Calculated properties

compound & symmetry & system & functional & result \\
\hline
BeGeAsP & Cc & n-type carriers & HSE06+SOC & S at carrier concentration 1e+18 cm⁻³ and T = 600 K -536 μV K⁻¹; S at carrier concentration 1e+19 cm⁻³ and T = 600 K -341 μV K⁻¹; S at carrier concentration 1e+20 cm⁻³ and T = 600 K -170 μV K⁻¹; S at carrier concentration 1e+21 cm⁻³ and T = 600 K -74 μV K⁻¹ \\
ZnSrTeO₅ & C2/c & n-type carriers & r2SCAN+SOC & S at carrier concentration 1e+18 cm⁻³ and T = 600 K -455 μV K⁻¹; S at carrier concentration 1e+19 cm⁻³ and T = 600 K -261 μV K⁻¹; S at carrier concentration 1e+20 cm⁻³ and T = 600 K -99 μV K⁻¹ \\
Ca4In2N & I41/amd & electrons & HSE06+SOC & S at carrier concentration 1e+18 cm⁻³ and T = 600 K 14 μV K⁻¹; S at carrier concentration 1e+19 cm⁻³ and T = 600 K 14 μV K⁻¹; S at carrier concentration 1e+20 cm⁻³ and T = 600 K 14 μV K⁻¹; S at carrier concentration 1e+21 cm⁻³ and T = 600 K 17 μV K⁻¹ \\
BaTeO₃ & P2₁/m & n-type carriers & HSE06+SOC & S at carrier concentration 1e+18 cm⁻³ and T = 600 K -708 μV K⁻¹; S at carrier concentration 1e+19 cm⁻³ and T = 600 K -510 μV K⁻¹; S at carrier concentration 1e+20 cm⁻³ and T = 600 K -311 μV K⁻¹; S at carrier concentration 1e+21 cm⁻³ and T = 600 K -113 μV K⁻¹ \\